Compound & Symmetry & Case & Theory & Calculated VBM–CBM gap [eV] \\
\hline
Am$_{4}$As$_{3}$P & #221 & - & HSE & 0.00 \\
SrMg$_{2}$Rh$_{2}$(100) surface & #127 & t$_{film}$ = 11.6 Å & HISS & 0.00 \\